DFT results

Vanadium substituting for indium in rock-salt indium monoselenide [Fm-3m, cubic] (12.5% V doping) was studied in r²SCAN, where its lattice constant a equals 5.815 Å, its mean distance from the doped site to its 6 nearest neighbours equals 2.664 Å and its change in volume per atom equals -2.358 %.

Zr3MgN [Pmmm, orthorhombic] was studied in r²SCAN, where its density of states within about 0.4 eV of the Fermi level equals 0.569 states/eV per atom.

CuO2F2 [C2/m] was studied in HSE06+D3(BJ), where its formation energy equals -1.00 eV per atom.

La2P2SeS [Pnma] was studied in optB88-vdW (remark: doubtful: it includes the strain energy of another functional's geometry), where its energy of mixing from LaPS and LaPSe in the Pnma structure equals 18.52 meV/atom.

Ga substituting for Al (site 4 of 5) in Ag2Cu5Al5 [P3m1] (5% Ga) was studied in SG4, where its density of states within about 0.4 eV of the Fermi level equals 0.327 states/eV per atom.

A (100)-oriented surface of Co2HfB2 [I4/mmm, tetragonal] (5.1-Å-thick slab) was studied in LDA, where its work function equals 4.85 eV.

Tantalum substituting for titanium (TaTi) (site 1 of 3) in Rh3Ti5 [P4/mmm, tetragonal] (site fraction 1/20) was studied in r2SCAN-L, where its density of states within about 0.4 eV of the Fermi level equals 0.865 states/eV per atom.

Within LDA, AlRhY4 [F-43m, cubic] is found to have a density of states within about 0.4 eV of the Fermi level of 0.897 states/eV per atom.

A (001) surface slab of SnNi5As2 (around 11 Å in thickness, indices relative to the ordered structure's axes, outermost As exchanged for Bi) was studied in MS1, where its work function equals 4.21 eV.

Neutral aluminum on the lanthanum site (AlLa) in Al3RhLa3Ge2 [P31m, trigonal] (27-atom simulation cell) was studied in r²SCAN, where its mean outward shift of the defect site's first shell of neighbours equals -0.082 Å and its largest shift of a host atom equals 0.197 Å.

Within r²SCAN, a (100)-oriented surface of PdMnP [P4/nmm, tetragonal] (3.6-Å-thick slab) (remark: doubtful) is found to have a density of states within about 0.2 eV of the Fermi level of 0.417 states/eV per atom.

A (11-20)-oriented surface of ScRbGeBr6 [P312, trigonal] (10.5-Å-thick slab) was studied in PBEsol, where its surface energy equals 0.16 J/m².

A neutral ruthenium vacancy defect (Va_Ru) (4-fold site) in InRu3V2 [P4/mmm, tetragonal] (24-atom supercell, elemental reference states) was studied in PBEsol, where its formation energy equals 1.24 eV.

Within PBEsol, the (010) surface of La2S3 [C2/m] (18.9 Å film) is found to have a surface energy of 0.42 J/m².

Al2PtCo2IrTi2 [P-4m2, tetragonal] was studied in HSE06, where its formation energy equals -1.06 eV per atom.

Within MACE-MPA-0 (machine-learned potential), PdSrO3 [Cmcm, orthorhombic] is found to have a shear modulus (Hill average) of 55.12 GPa, a Young's modulus (Hill average) of 142.2 GPa, a highest zone-centre vibration of the computed cell of 460.9 cm⁻¹, a Poisson's ratio (Hill average) of 0.290, a longitudinal speed of sound in a polycrystal of 5.434 km/s and a transverse speed of sound in a polycrystal of 2.953 km/s.

Within PBEsol, Mg4IrNiIn2 [P-6m2] is found to have a density of states within about 0.4 eV of the Fermi level of 0.477 states/eV per atom.

A (10-10)-oriented surface of InPd2La3Mg3 [P-62m, hexagonal] (6.5-Å-thick slab) was studied in PBEsol, where its surface energy equals 1.05 J/m².

Within WC, a neutral O vacancy in Li3BaTa4O12 [Im-3] (40-atom cell) is found to have a density of states within about 0.4 eV of the Fermi level of 0.176 states/eV per atom.

Within r²SCAN, silver substituting for manganese (AgMn) (next to 4 Co and 4 Mn) in AlCoMn2 [F-43m, cubic] (site fraction 1/16) (remark: doubtful: the run may have ended in a false, metastable or unconverged electronic or spin state) is found to have a lattice constant a of 5.913 Å, a mean distance from the doped site to its 8 nearest neighbours of 2.600 Å and a change in volume per atom of 0.241 %.

Within PBEsol, Hg substituting for In (2-fold site) in IrIn3 [P42/mnm] (1 in 24) is found to have a substitution energy of -0.06 eV.

Within PBEsol, a (100)-oriented surface of InNi3 [I4/mmm, tetragonal] (5.7-Å-thick slab) is found to have a surface energy of 1.92 J/m².

Neutral gallium on the calcium site (GaCa) (14-fold site) in Ga2MgCa5 [Fmmm, orthorhombic] (32-atom supercell, elemental reference states) was studied in HSE06 (remark: doubtful: it includes the strain energy of another functional's geometry), where its formation energy equals 0.07 eV.

A (100)-oriented surface of Zn2Ca2Sr [Cmmm, orthorhombic] (8.8-Å-thick slab) was studied in r²SCAN, where its work function equals 2.75 eV.